DFT results

We ran r2SCAN+rVV10 on Ba3Pt2Bi4 (C2/m) and found that its calculated electronic band gap is 0.0 eV.

When ScZnSi (Pnma) is calculated with DFT (r2SCAN), the second-order elastic constant C$_{44}$ is 76.9 GPa, the second-order elastic constant C$_{55}$ is 67.0 GPa and the second-order elastic constant C$_{66}$ is 77.4 GPa.

We ran DFT (r2SCAN) on HfCoZnAl (F$\bar{4}$3m) and found that its Drude plasma frequency is 1.67 eV, its r.m.s. Fermi speed is 3.01 ×10⁵ m/s and its ρ$_0$ × λ is 59.5 ×10⁻¹⁶ Ω m².

When InGaThCl$_6$ (P$\bar{3}$1c) is calculated with r2SCAN+rVV10, the energy above hull (E$_{hull}$) is 115 meV/atom, the cohesive energy is 3.98 eV atom⁻¹, the ρ is 3.51 g/cc and the formation energy E$_f$ calculated with spin–orbit coupling (SOC) is -1.767 eV atom⁻¹.

We ran r2SCAN+rVV10 on NaAgPuSe$_3$ (Cmcm) and found that its DOS-weighted average of E − E$_{VBM}$ over occupied Se 4p states is -2.24 eV.

When Mg$_8$B$_5$N$_{10}$I (Imma) is calculated with r2SCAN shifted to the HSE06 gap, the absorption threshold for vertical transitions at α = 1 μm⁻¹ is 4.95 eV, the calculated E$_{onset}$ − E$_g$ is 1.02 eV, the absorption threshold for vertical transitions at α = 10 μm⁻¹ is 6.04 eV, the linear absorption coefficient (direct transitions, 589 nm) is 0.00 per μm and the limiting efficiency of a 0.5-micrometre-thick solar cell based on the direct absorption spectrum is 0.0 %.

When Li3Cu2F7 (Cmc21) is calculated with hybrid DFT (HSE06), the calculated electronic band gap is 4.6 eV.

We ran r2SCAN+rVV10 on HfNbSe$_4$ (C2/m) and found that its interband ε$_2$ averaged over 800–2500 nm is 7.8.